Computed values

r²SCAN+U gives Ni(NO3)3 [Ima2] (remark: may be too low, without LO-TO splitting) an ω_max of 1502 1/cm.
r2SCAN gives L21 GdAg2In an ω_max of 145 1/cm, a first moment of the normalized phonon density of states of 91 1/cm, a Debye temperature ΘD based on the mean phonon frequency ⟨ω⟩ of 175 K, a largest phonon band gap of 0 1/cm, a zero-point vibrational energy (ZPVE) of 16.9 meV per atom and a heat capacity per unit mass at constant volume and 298 K of 0.201 J/g·K.
r2SCAN predicts that Ca3SiO5 [P63mc] has an ω_max of 994 1/cm, a frequency of the uppermost LO branch as q → 0 of 994 1/cm, a first moment of the normalized phonon density of states of 384 1/cm, a Debye temperature ΘD based on the mean phonon frequency ⟨ω⟩ of 737 K, a largest phonon band gap of 235 1/cm and a zero-point vibrational energy (ZPVE) of 71.5 meV per atom.
r2SCAN predicts that YPt2B2C [I4/mmm] has an ω_max of 1373 1/cm, a first moment of the normalized phonon density of states of 333 1/cm, a Debye temperature ΘD based on the mean phonon frequency ⟨ω⟩ of 639 K, a largest phonon band gap of 419 1/cm, a zero-point vibrational energy (ZPVE) of 61.9 meV per atom and a heat capacity per unit mass at constant volume and 298 K of 0.233 J/g·K.
r²SCAN+U gives langasite-type Ba3Fe3TaSi2O14 an ω_max of 1017 1/cm, a frequency of the uppermost LO branch as q → 0 of 1005 1/cm, a first moment of the normalized phonon density of states of 375 1/cm, a Debye temperature ΘD based on the mean phonon frequency ⟨ω⟩ of 719 K, a largest phonon band gap of 111 1/cm and a zero-point vibrational energy (ZPVE) of 69.7 meV per atom.
r2SCAN predicts that La3(BO3)S3 [P-1] has an ω_max of 1312 1/cm, a frequency of the uppermost LO branch as q → 0 of 1312 1/cm, a first moment of the normalized phonon density of states of 325 1/cm, a Debye temperature ΘD based on the mean phonon frequency ⟨ω⟩ of 624 K, a largest phonon band gap of 295 1/cm and a zero-point vibrational energy (ZPVE) of 60.5 meV per atom.
r²SCAN+rVV10 predicts that ordered AlSb0.75As0.25 [P-43m] has an ω_max of 360 1/cm, a first moment of the normalized phonon density of states of 208 1/cm, a Debye temperature ΘD based on the mean phonon frequency ⟨ω⟩ of 400 K, a largest phonon band gap of 125 1/cm, a zero-point vibrational energy (ZPVE) of 38.7 meV per atom and a heat capacity per unit mass at constant volume and 298 K of 0.328 J/g·K.
r2SCAN gives GdAlO3 [R-3c] an ω_max of 776 1/cm, a first moment of the normalized phonon density of states of 388 1/cm, a Debye temperature ΘD based on the mean phonon frequency ⟨ω⟩ of 744 K, a largest phonon band gap of 0 1/cm, a zero-point vibrational energy (ZPVE) of 72.1 meV per atom and a heat capacity per unit mass at constant volume and 298 K of 0.393 J/g·K.